Computed values

[transition-state theory on rev-vdW-DF2//r2SCAN+rVV10] clean (0001) surface of ruthenium, bis(ethylcyclopentadienyl)ruthenium adsorbed on a full inhibitor layer of CF3C2H4SH (bound by CF3C2H4SH → C3H4SF3* + ½ H2; 5.7 per nm²), less one molecule per cell,, 1.57 nm² slab cell, gas phase at 10 Pa (remark: not checked against measurements; the reference layer relaxed to a lower form; with estimated vibrations): log10 of the equilibrium site occupancy (fraction of sites) by the intact molecule at 250 °C, neglecting reactions = -9.2
[transition-state theory on r2SCAN+rVV10] amorphous HfO₂ surface with an OH density of 6.7 nm⁻², reaction O-H* + InCp → O-In* + CpH (InCp = (cyclopentadienyl)indium) at a full inhibitor layer of (dimethylamino)trimethylsilane (bound by SiMe3(NMe2) + H* → SiC3H9* + C2H7N; 2.5 per nm²), less one molecule per cell,, 1.19 nm² slab cell, gas phase at 10 Pa (remark: not checked against measurements; one patch of a glass that a learned potential made; with estimated vibrations): lg(k_des/s⁻¹) for gaseous product desorption, T = 250 °C = 12.3, log10 of the reaction probability at 250 °C = -3.5
[transition-state theory on rev-vdW-DF2//r2SCAN+rVV10] clean (110) surface of tungsten, MoCl5 adsorbed on a full inhibitor layer of (dimethylamino)dimethyl(3,3,3-trifluoropropyl)silane (bound by SiMe2(C2H4CF3)(NMe2) → SiC6H13NF3* + CH3*; 1.3 per nm²), cell footprint 1.48 nm² (remark: not checked against measurements; the inhibitors move aside, over an unknown barrier; with estimated vibrations): activation energy for molecular desorption from the Arrhenius equation at 400 °C = 5.29 eV, lg(k_des/s⁻¹), molecular desorption, T = 250 °C = -32.3, lg(k_des/s⁻¹), molecular desorption, T = 400 °C = -20.9, lg(k_des/s⁻¹), molecular desorption, T = 550 °C = -13.7
[r2SCAN+rVV10] amorphous SiO₂ surface with an OH density of 4.1 nm⁻², reaction O-H* + Ir(MeCp)(chd) → O-Ir(MeCp)(chd·H)* (Ir(MeCp)(chd) = (1,3-cyclohexadiene)(methylcyclopentadienyl)iridium), cell footprint 1.45 nm² (remark: one patch of a glass that a learned potential made; the slab has a lower form): newly formed H-C bond length in the product = 1.09 Å, newly formed Ir-O bond length in the product = 2.11 Å
[transition-state theory on HSE06-D3(BJ)//r2SCAN+rVV10] a-Si₃N₄ with 4.3 NH₂/nm² and 4.3 NH/nm², HfCl4 adsorbed on a full inhibitor layer of (3-aminopropyl)triethoxysilane (bound by APTES → SiC9H22NO3* + H*; 1.7 per nm²), less one molecule per cell,, cell footprint 1.16 nm² (remark: not checked against measurements; one patch of a glass that a learned potential made; the slab has a lower form; with estimated vibrations): activation energy for molecular desorption from the Arrhenius equation at 250 °C = 2.65 eV, lg(k_des/s⁻¹), molecular desorption, T = 150 °C = -12.8, lg(k_des/s⁻¹), molecular desorption, T = 250 °C = -6.7, lg(k_des/s⁻¹), molecular desorption, T = 350 °C = -2.7
[transition-state theory on rev-vdW-DF2//r2SCAN+rVV10] clean TiN(100) surface, reaction C2H6ClSi* → CH3* + CH3ClSi* at a full inhibitor layer of dichlorodimethylsilane (bound by SiMe2Cl2 → SiC2H6Cl* + Cl*; 1.7 per nm²), cell footprint 1.78 nm² (remark: r2SCAN+rVV10 missed its lab check on layers' densities and losses; faster ways of decomposing weren't searched; the product can fall back, so it assumes a further step that takes 1 s; the products may lie far above their lowest places; with estimated vibrations): log₁₀ of the net reaction rate per surface site (s⁻¹) at 150 °C, side reactions ignored = -15.6, log₁₀ of the net reaction rate per surface site (s⁻¹) at 250 °C, side reactions ignored = -12.7, log₁₀ of the net reaction rate per surface site (s⁻¹) at 350 °C, side reactions ignored = -10.7, log₁₀ of the net reaction rate per surface site (s⁻¹) at 450 °C, side reactions ignored = -9.2
[transition-state theory on rev-vdW-DF2//r2SCAN+rVV10] amorphous Ta2O5 with 4.7 OH per nm², carrying the product of O-H* + Ru(acac)3 → O-Ru(acac)2* + Hacac, H2 adsorbed, cell footprint 1.27 nm² (remark: not checked against measurements; a structure isn't fully relaxed; one patch of a glass that a learned potential made; the slab has a lower form): activation energy for molecular desorption from the Arrhenius equation at 250 °C = 0.50 eV, lg(k_des/s⁻¹), molecular desorption, T = 150 °C = 9.3, lg(k_des/s⁻¹), molecular desorption, T = 250 °C = 10.4, lg(k_des/s⁻¹), molecular desorption, T = 350 °C = 11.2, lg(k_des/s⁻¹), molecular desorption, T = 450 °C = 11.7
[transition-state theory on rev-vdW-DF2//r2SCAN+rVV10] clean (111) surface of copper, bis(ethylcyclopentadienyl)ruthenium adsorbed on a full inhibitor layer of 1-hexene (bound by BuCHCH2 → C6H11* + ½ H2; 2.7 per nm²), 1.48 nm² slab cell, gas phase at 10 Pa (remark: not checked against measurements; with estimated vibrations): log10 of the equilibrium site occupancy (fraction of sites) by the intact molecule at 250 °C, neglecting reactions = -7.8
[transition-state theory on rev-vdW-DF2//r2SCAN+rVV10] wurtzite CoO(0001) with 5.7 bridging OH per nm² (a model of cobalt's native oxide), reaction O-[C6H11]* + MoO2Cl2 → O-MoOCl2(O[C6H11])* at a full inhibitor layer of 3-hexyne (bound by hexyne + H* → C6H11*; 2.8 per nm²), less one molecule per cell,, 1.40 nm² cell, gas at 10 Pa (remark: not checked against measurements; an unconfirmed saddle; its electronic state is in doubt; this method nearly closes the oxide's gap; with estimated vibrations): log10(k/s⁻¹) from the adsorbed state at 400 °C = -1.3
[rev-vdW-DF2//r2SCAN+rVV10] amorphous MoO₃ with 4.1 OH/nm² (model of the native oxide on Mo), reaction Ru(tmm)(CO)3 → Ru(tmm)(CO)2* + CO (Ru(tmm)(CO)3 = tricarbonyl(trimethylenemethane)ruthenium) at a full inhibitor layer of bis(dimethylamino)dimethylsilane (bound by SiMe2(NMe2)2 + H* → SiC4H12N* + C2H7N; 2.0 per nm²), less one molecule per cell,, cell footprint 1.46 nm² (remark: not checked against measurements; an unconfirmed saddle; one patch of a glass that a learned potential made): transition-state energy referenced to the reactants at infinite separation = 1.08 eV, activation barrier from the adsorbed state = 1.85 eV, transition-state energy difference between the inhibited and uninhibited surfaces (inhibited − uninhibited, each at its best site) = 0.22 eV
[transition-state theory on r2SCAN+rVV10] amorphous Al2O3 with 7.2 OH per nm², reaction C8H11O3Si* + H2 → C8H12O3Si + H* at a full inhibitor layer of trimethoxy(phenyl)silane (bound by SiPh(OMe)3 + H* → SiC8H11O2* + CH4O; 1.8 per nm²), 1.11 nm² cell, gas at 10 Pa (remark: this method missed its lab check on layers' densities and losses; crowded by its periodic images; one patch of a glass that a learned potential made; other bonds change too; the slab has a lower form; with estimated vibrations): log k_b (base 10, backward reaction, s⁻¹) at 250 °C = 10.0
[r2SCAN+rVV10] bare C54-phase TiSi₂(001), reaction MoCl5 → MoCl4* + Cl* at a full inhibitor layer of ethanol (bound by EtOH → C2H5O* + H*; 5.1 per nm²), less one molecule per cell,, cell footprint 1.57 nm² (remark: the inhibitors move aside, over an unknown barrier; the slab has a lower form): reacting Mo-Cl distance at the transition state = 3.05 Å, reacting Mo-Si distance at the transition state = 2.65 Å, reacting Cl-Ti distance at the transition state = 2.42 Å